Computed values

* CaCoRuSi2 (Cmme): r2SCAN density ρ 5.35 g cm⁻³, signed distance to the hull of all other phases (positive above) 17 meV atom⁻¹, atomisation energy per atom 5.14 eV per atom, DOS at E<sub>F</sub> 0.54 per eV per atom
* CsPd<sub>2</sub>As<sub>2</sub> (#12): r2SCAN density ρ 6.16 g cm⁻³, signed distance to the hull of all other phases (positive above) -56 meV atom⁻¹, atomisation energy per atom 3.49 eV per atom, DOS at E<sub>F</sub> 0.28 per eV per atom
* Nb<sub>2</sub>Te (#129): r²SCAN+D4 density ρ 7.96 g cm⁻³, signed distance to the hull of all other phases (positive above) 5 meV atom⁻¹, DOS at E<sub>F</sub> 0.75 per eV per atom
* beta-molybdic oxide (#14): r²SCAN+U density ρ 4.54 g cm⁻³, signed distance to the hull of all other phases (positive above) -37 meV atom⁻¹ [lab value: MoO3 (molybdite, orthorhombic, Pnma): density = 4.692 g/cm³ (294 K)]
* Al<sub>2</sub>CS (#115): r2SCAN density ρ 2.68 g cm⁻³, atomisation energy per atom 5.11 eV per atom
* TaS2 (P-62c): r²SCAN+rVV10 density ρ 6.67 g cm⁻³, signed distance to the hull of all other phases (positive above) 13 meV atom⁻¹, atomisation energy per atom 6.03 eV per atom, DOS at E<sub>F</sub> 0.45 per eV per atom [lab value: TaS2 (hexagonal, P63/mmc): density = 6.86 g/cm³; TaS2 (phase not stated): cohesive energy = 5.87 eV per atom]
* half-Heusler TaPtGa: r2SCAN density ρ 13.58 g cm⁻³, signed distance to the hull of all other phases (positive above) -90 meV atom⁻¹, atomisation energy per atom 6.18 eV per atom
* Zn4Ta3NF20 (C2/m): r2SCAN density ρ 4.56 g cm⁻³, signed distance to the hull of all other phases (positive above) 32 meV atom⁻¹, atomisation energy per atom 4.82 eV per atom